{"compound": "H2O2-induced oxidation in water of the Si–Ge linkage in a Si(OH)F2–GeH3 cluster representing SiGe", "system": "reactants plus 3 explicit H2O, etchant conc. 1 M, multistep oxidative route", "method": "r2SCAN-D4/SMD//B3LYP-D4", "remark": "this method missed its lab check", "Gibbs energy of the reactant complex relative to the separated reactants (25 °C) [kJ/mol]": 17.4, "Gibbs energy of the intermediate relative to the separated reactants (adduct, 25 °C) [kJ/mol]": 28.9, "Gibbs energy of the second transition state relative to the separated reactants (Ge-O forms, Si-Ge breaks, O-O breaks and H transfer, 25 °C) [kJ/mol]": 22.8, "Gibbs energy of the product complex relative to the separated reactants (25 °C) [kJ/mol]": -455.2}
{"compound": "rock-salt magnesia", "system": "F_O–Sc_Mg center, charge 0, spin 1, about Cs symmetry, nucleus: O with 5 Mg at 2.05 to 2.11 Å and 1 Sc at 2.26 Å, 2.26 Å from the atom with the most spin", "method": "r2SCAN on HSE06 geometries", "remark": "the ground state is unsure", "quadrupole coupling eQVzz/h of ¹⁷O [MHz]": -0.38, "net spin on the atom (in its Voronoi cell) [electrons]": 0.033}